DFT results

1. Ag at the Σ17 (410)[001] symmetric tilt grain boundary in fcc Cu, substitutional solute on the Cu site, 1.26 atoms nm⁻²: LAK + Landauer transport (remark: the same calculation in r2SCAN missed its lab check on pure metals' clean boundaries; may not be converged) Δγ_GB (specific resistance change from the clean GB) 0.010 fΩ m², ASR (area-specific resistance) 0.143 fΩ m², mean reflection coefficient for electrons 13.9 %, area-normalised Landauer conductance, G/A 0.9742 ×10¹⁵ S/m²
2. R3m InGaZnO₄ with 25% of the Zn atoms replaced by Sc (3.1×10²¹ cm⁻³), Ga and Zn ordered into separate layers, periodic impurities in the neutral charge state, lattice vectors from r2SCAN before doping, SOC off: HSE06 on r²SCAN geometries (remark: this method missed its lab check) optical bandgap increase with E_F raised rigidly in the undoped host bands to give the same electron count 2.012 eV, optical mass for the same number of electrons added to the frozen bands of the undoped host 0.637 mₑ, unscreened plasma energy of the undoped host in the rigid-band approximation at the same electron concentration 2.58 eV
3. m-HfO₂, interstitial Mg (Mgᵢ): DD-RSH-CAM (remark: the carriers may be the host's own; a lower state may be missing; a charge may not be stable; this method missed its lab check) E(2+/+) - E_VBM 5.93 eV, E_CBM - E(2+/+) 0.86 eV, E(+/0) - E_VBM 5.93 eV, E_CBM - E(+/0) 0.86 eV
4. gas-phase ligand exchange Nb((CH3)3CN)(N(CH3)2)3 + AlH3 → NbH((CH3)3CN)(N(CH3)2)2 + AlH2(N(CH3)2): PW6B95-D3(BJ)//ωB97X-D3(BJ) (remark: not checked against measurements) H(TS) − ΣH(isolated starting reactants) at 298 K for step 2 of 2 on the singlet path -123.3 kJ/mol
5. SiCl3N(CH3)2 adsorbed on Si-terminated ZrSi2(021) (axes c < a < b): r²SCAN+rVV10//rev-vdW-DF2 (remark: the same calculation in rev-vdW-DF2 missed its lab check on binding energies) ΔG of adsorption at 200 °C and a pressure of 10 Pa, harmonic adsorbate model 0.66 eV, ΔG of adsorption at 300 °C and a pressure of 10 Pa, harmonic adsorbate model 0.92 eV, ΔG of adsorption at 400 °C and a pressure of 10 Pa, harmonic adsorbate model 1.19 eV
6. SnO2 (P42/mnm) with Cl on 1.56% of the O sites (8.6×10²⁰ cm⁻³), periodic array of neutral dopants, at the undoped r2SCAN lattice, site symmetry mm2, no spin-orbit coupling: HSE06 on r²SCAN geometries (remark: not checked against measurements; another form is close in energy, and other methods may prefer it) penetration of the Fermi level into the rigid conduction band of the undoped host filled with as many electrons 1.130 eV, density of states at the Fermi energy for a rigid-band model of the pristine host with equal electron density 1.4e+21 per eV per cm³
7. clean In₂O₃(111) surface of the bixbyite phase, reaction In* + TiCl4(g) → [1 Ti in In's place, with 1 Cl adsorbed]* + InCl3(g) at a top In atom (originally bonded to 5 O), 1.78 nm² supercell: HSE06-D3(BJ)//r²SCAN+rVV10 (remark: not checked against measurements) conversion reaction energy -2.07 eV
8. fluorine substituting for oxygen in amorphous InGaZnO₄, O site, original bond lengths 2.02 Å (Ga) and 2.11, 2.16, 2.29 Å (In), Fermi energy at the CBM, relative to ½F₂ and ½O₂: DFT-r2SCAN (remark: a learned potential made the glass; not checked against measurements; one site in one model; in a larger cell the conduction band may take its electrons) formation energy of the defect in the -1 charge state 1.94 eV
9. isolated ZnO(101̄0) slab of 6 cation planes built from the P6_3mc wurtzite phase, (2×1) surface cell of 34 Å², 5 H₂O adsorbed per side: r²SCAN+rVV10 (remark: not checked against measurements; some molecules are loosely bound and turn easily; sensitive to the arrangement of H) absolute vacuum-level difference between the two surfaces 0.01 eV, shift in bulk-based ionization potential from the bare-slab value (averaged over both surfaces) 0.06 eV
10. bare TiSi₂ (C54) (001), reaction MoCl5 → MoCl4* + Cl* at a full inhibitor layer of butylphosphonic acid (bound by BuPO3H2 → PC4H10O3* + H*; 3.8 per nm²), less one molecule per cell,, supercell area 1.57 nm², p_gas = 10 Pa: transition-state theory on rev-vdW-DF2//r²SCAN+rVV10 (remark: not checked against measurements; an unconfirmed saddle; other bonds change too; the slab has a lower form; with estimated vibrations) log k_b (base 10, backward reaction, s⁻¹) at 400 °C 6.4, base-10 logarithm of the reactive sticking coefficient, 400 °C 0.0
11. a-SiO₂ (4.1 OH/nm²), Si2Cl6 adsorbed, surface cell area 1.45 nm²: transition-state theory on rev-vdW-DF2//r²SCAN+rVV10 (remark: not checked against measurements; one patch of a glass that a learned potential made; the slab has a lower form) Arrhenius E_a for molecular desorption at 250 °C 0.58 eV, decadic logarithm of the molecular desorption rate constant in s⁻¹ at 150 °C 10.0, decadic logarithm of the molecular desorption rate constant in s⁻¹ at 250 °C 11.4, decadic logarithm of the molecular desorption rate constant in s⁻¹ at 350 °C 12.3, decadic logarithm of the molecular desorption rate constant in s⁻¹ at 450 °C 12.9
12. amorphous mixed oxide of indium, gallium and zinc in the atomic proportions 2:1:3, In atom (bonded to 6 O; 2.80 Å from the defect) at interstitial H (charge -1; as a hydroxyl; nearest metals In at 2.5 Å, Zn at 2.7 Å, In at 2.8 Å, In at 2.8 Å and In at 3.1 Å): HSE06 on r²SCAN geometries (remark: such values missed their lab check, which had only other elements; a learned potential made the glass; it may ionize in a larger cell; metals trap two of the electrons, and in HSE06 such forms are almost never as stable as charge +1; includes a lasting rearrangement of the glass) ¹¹⁵In quadrupolar coupling constant C_Q 228 MHz
13. fcc Rh, substitutional Cu dopant (Cu_Rh): DFT-PBEsol (remark: this method missed its lab check) formation energy relative to the unstrained crystal at -1.5% hydrostatic volume strain -44 meV, formation energy relative to the unstrained crystal at +1.5% hydrostatic volume strain 38 meV, change in defect formation energy at -2% biaxial strain in the (111) plane -116 meV, change in defect formation energy at +2% biaxial strain in the (111) plane 49 meV, formation energy change ΔE_form (uniaxial stress ∥ [100], -1% strain) -14 meV, formation energy change ΔE_form (uniaxial stress ∥ [100], +1% strain) 7 meV
14. pristine Ru(0001), (diisopropylamino)silane adsorbed on a full inhibitor layer of butanethiol (bound by BuSH → C4H9S* + ½ H2; 5.7 per nm²), surface cell area 1.57 nm²: rev-vdW-DF2//r²SCAN+rVV10 (remark: not checked against measurements) molecular adsorption energy (negative if bound) -0.33 eV
15. Si-O bond cleavage in SiH₃-OH by HF₂⁻ in aqueous solution, explicit solvation by 3 further H2O, 1 mol dm⁻³ etchant, by an associative mechanism: DLPNO-CCSD(T)/CBS//B3LYP-D4 plus ωB97M-V/SMD solvation (remark: this method missed its lab check; the change with temperature is unreliable) lg(k/s⁻¹) per bond from Eyring theory at 80 °C and c(etchant) = 1 mol/L 1.5
16. reaction MoOCl4(g) + 2 chd(g) → Mo(s) + 2 C6H6(g) + 1/2 O2(g) + 4 HCl(g), chd: 1,3-cyclohexadiene: r²SCAN+rVV10//rev-vdW-DF2 (remark: this method missed its lab check, putting depositions too far uphill) electronic reaction energy ΔE_r 2.91 eV, free energy of reaction, ΔG_r, at 200 °C and a partial pressure of 1 bar for each gas 0.36 eV, free energy of reaction, ΔG_r, at 300 °C and a partial pressure of 1 bar for each gas -0.09 eV, free energy of reaction, ΔG_r, at 400 °C and a partial pressure of 1 bar for each gas -0.54 eV
17. hafnium zirconium oxide HfZrO₄ in Pc, no. 7, interstitial H paired with an O-site vacancy (Hᵢ–V_O), polar orthorhombic phase, Hf and Zr in alternate (001) planes, charge -1, on the O site with 2 Hf at 2.13 to 2.25 Å and 2 Zr at 2.13 to 2.26 Å, atom: O with 1 Hf at 2.10 Å and 2 Zr at 2.14 to 2.15 Å, 4.2 Å from the defect: HSE06 ΔSCF on r²SCAN geometries (remark: such values missed their lab check) ΔE_B(O 1s) relative to the same site in the perfect lattice -0.44 eV, O 1s XPS chemical shift vs. the mean of all oxygen sites in the defect-free crystal -0.68 eV
18. calcium- and tantalum-codoped wurtzite GaN, with 16.7% and 8.33% of cation sites occupied, respectively, zero stress, one Ga₃₆Ca₈Ta₄N₄₈ special quasirandom structure (SQS): r²SCAN+rVV10 (remark: the same calculation in HSE06 missed its lab check) calculated energy gap (counting any defect levels) 1.68 eV
19. alpha-Al2O3 in R-3c, interstitial Zn, in the lowest form on its migration path: DFT-PBEsol (remark: a rival form or path lies close; not checked against measurements) lowest principal value of the elastic dipole tensor for q = +2, E_F = E_VBM (positive = expansive) 9.1 eV, intermediate principal value of the elastic dipole tensor (positive = expansive) for charge state +2, Fermi level at the VBM 9.1 eV, elastic dipole tensor, max. principal value (q = +2, E_F at VBM, > 0 for expansion) 37.1 eV
20. gaseous Zr(OH)4, name: tetrahydroxozirconium: ωB97X-D3(BJ) vibrational zero-point energy 1.303 eV
21. CsCl-structure RhAl(110) / 7-plane N-terminated rock-salt TiN(111) / CsCl-structure RhAl(110), layers given from bottom to top, coincidence supercell of 6:10:6 surface cells, strain ≤ 1.7%, close-packed directions rotated by 19° then 19° from one crystal to the next: PBEsol + Landauer transport (remark: the same calculation in r2SCAN missed its lab check on sharp joins of pure metals; an idealized interface) ASR (area-specific resistance) 5.02 fΩ m², mean reflection coefficient for electrons 67.6 %, area-normalised Landauer conductance, G/A 0.1346 ×10¹⁵ S/m²
22. monoclinic P21/c Hf₀.₂₅Zr₀.₇₅O₂ doped with 3.12% Ge on the cation sites, zero stress, one Zr₂₄Hf₇GeO₆₄ special quasirandom structure (SQS): DFT-PBEsol (remark: not checked against measurements) average high-frequency dielectric constant ε_∞ 5.21
23. diamond-cubic Ge in Fd-3m, vacancy of Ge next to interstitial O, at the measured lattice, charge -1, spin 1/2, about Cs symmetry, nucleus: O with 2 Ge at 1.84 Å, part of the defect, 2.89 Å from the atom with the most spin: DFT-HSE06 (remark: probably depends on the cell's size; sensitive to the k-mesh; rough, as it's sensitive to the k-mesh) ¹⁷O Fermi contact term -4.44 MHz, anisotropic ¹⁷O hyperfine coupling constant b (A∥ = a + 2b) -3.25 MHz
24. amorphous In-Ga mixed oxide with a molar In-to-Ga ratio of 3:1, O atom (neighbours Ga at 1.80 Å (which has 4 O), In at 2.16 Å (6 O), In at 2.18 Å (5 O); 2.98 Å from the defect) at an O vacancy (charge +2; the missing O was bonded to 2 In and 1 Ga; nearest metals In at 2.5 Å, In at 2.6 Å, Ga at 2.9 Å, Ga at 3.1 Å and In at 3.5 Å), 1 eV broadening applied, energy calibrant: measured ZnO peak: r²SCAN with half a core hole (remark: such values missed their lab check; a learned potential made the glass) rising-edge energy at 0.25 Mb in the O K-edge absorption spectrum 531.34 eV, O K-edge XAS centroid (528–548 eV) 538.64 eV, O K-edge XANES peak energy (peak 1 of 4) 533.4 eV, O K-edge absorption peak energy (2nd of 4 peaks) 536.2 eV, position of the 3rd of 4 oxygen K-edge X-ray absorption peaks 538.2 eV, location of the 4th of 4 maxima in the O K-edge absorption cross-section 540.3 eV